rev-vdW-DF2 predicts that In in place of one Ru atom 4.2 Å below the Ru(0001) surface has a vertical position of In above the clean surface's outermost atoms of -4.18 Å, an off-site displacement of In of 0.01 Å, a nearest-neighbor In–Ru distance of 2.73 Å, a net Bader charge of In of 0.48 e and a maximum host-atom displacement of 0.12 Å. rev-vdW-DF2 predicts that one In atom filling a monovacancy 2.2 Å beneath the W(110) surface has a vertical position of In above the clean surface's outermost atoms of -2.14 Å, an off-site displacement of In of 0.02 Å, a nearest-neighbor In–W distance of 2.81 Å, a net Bader charge of In of 0.12 e and a maximum host-atom displacement of 0.16 Å. rev-vdW-DF2 gives the In_Nb defect 1.2 Å beneath the Si-terminated (101̄2) surface of NbSi₂ (structural relaxation displaces indium from the site) a vertical position of In above the clean surface's outermost atoms of -0.22 Å, an off-site displacement of In of 1.05 Å, a nearest-neighbor In–Si distance of 2.83 Å, a nearest-neighbor In–Nb distance of 3.21 Å, a net Bader charge of In of 0.34 e and a maximum host-atom displacement of 0.88 Å. rev-vdW-DF2 predicts that In_Rh in RhSi(011) (structure type MnP, Si termination, depth 0.8 Å) (lattice constants ordered b < a < c, indium displaced from the site upon relaxation) has a vertical position of In above the clean surface's outermost atoms of 1.06 Å, an off-site displacement of In of 1.92 Å, a nearest-neighbor In–Rh distance of 2.80 Å, a nearest-neighbor In–Si distance of 2.87 Å, a net Bader charge of In of 0.40 e and a maximum host-atom displacement of 0.25 Å. rev-vdW-DF2 predicts that a single In_Si defect 2.5 Å beneath the Si-terminated t-MoSi₂(112) surface has a vertical position of In above the clean surface's outermost atoms of -2.38 Å, an off-site displacement of In of 0.11 Å, a nearest-neighbor In–Si distance of 2.62 Å, a nearest-neighbor In–Mo distance of 2.71 Å, a net Bader charge of In of 0.23 e and a maximum host-atom displacement of 0.36 Å. rev-vdW-DF2 gives In substituting for one Al atom in the first layer of the Al(111) surface a vertical position of In above the clean surface's outermost atoms of 0.63 Å, an off-site displacement of In of 0.63 Å, a nearest-neighbor In–Al distance of 2.97 Å, a net Bader charge of In of -0.22 e and a maximum host-atom displacement of 0.08 Å. rev-vdW-DF2 predicts that In in place of one Si atom 1.5 Å below the Si-terminated CoSi2(111) surface (remark: metastable, as the impurity lies lower away from the site) has a vertical position of In above the clean surface's outermost atoms of -1.41 Å, an off-site displacement of In of 0.05 Å, a nearest-neighbor In–Co distance of 2.46 Å, a nearest-neighbor In–Si distance of 2.73 Å, a net Bader charge of In of 0.47 e and a maximum host-atom displacement of 0.27 Å. rev-vdW-DF2 predicts that one In atom filling a monovacancy 2.3 Å beneath the Pd(111) surface has a vertical position of In above the clean surface's outermost atoms of -2.17 Å, an off-site displacement of In of 0.09 Å, a nearest-neighbor In–Pd distance of 2.77 Å, a net Bader charge of In of 0.86 e and a maximum host-atom displacement of 0.08 Å. rev-vdW-DF2 gives In in place of one Si atom in the top plane of the Ru/Si-terminated CsCl-type RuSi(110) surface a vertical position of In above the clean surface's outermost atoms of 0.74 Å, an off-site displacement of In of 0.74 Å, a nearest-neighbor In–Ru distance of 2.78 Å, a nearest-neighbor In–Si distance of 2.98 Å, a net Bader charge of In of 0.42 e and a maximum host-atom displacement of 0.10 Å. rev-vdW-DF2 predicts that In in place of one Ni atom 2.0 Å below the ferromagnetic Ni(111) surface has a vertical position of In above the clean surface's outermost atoms of -1.91 Å, an off-site displacement of In of 0.08 Å, a nearest-neighbor In–Ni distance of 2.52 Å, a net Bader charge of In of 0.54 e, a change in the slab's magnetic moment of -2.5 μB and a maximum host-atom displacement of 0.19 Å. rev-vdW-DF2 gives one In atom filling a single Cu vacancy 3.5 Å beneath the Al-terminated (001) facet of CuAl₂ (θ) a vertical position of In above the clean surface's outermost atoms of -3.24 Å, an off-site displacement of In of 0.23 Å, a nearest-neighbor In–Cu distance of 2.60 Å, a nearest-neighbor In–Al distance of 2.73 Å, a net Bader charge of In of -1.15 e and a maximum host-atom displacement of 0.42 Å. rev-vdW-DF2 gives a single In-for-Ti substitution 4.2 Å under the Al-terminated (110) face of γ-phase TiAl (indexing convention: 4 atoms per unit cell) a vertical position of In above the clean surface's outermost atoms of -4.11 Å, an off-site displacement of In of 0.05 Å, a nearest-neighbor In–Ti distance of 2.78 Å, a nearest-neighbor In–Al distance of 2.91 Å, a net Bader charge of In of -0.83 e and a maximum host-atom displacement of 0.10 Å. rev-vdW-DF2 gives In substituting for one Si atom in the outermost atomic layer of Si-terminated TaSi₂(101̄2) a vertical position of In above the clean surface's outermost atoms of 0.58 Å, an off-site displacement of In of 0.59 Å, a nearest-neighbor In–Si distance of 2.88 Å, a nearest-neighbor In–Ta distance of 2.92 Å, a net Bader charge of In of 0.01 e and a maximum host-atom displacement of 0.07 Å.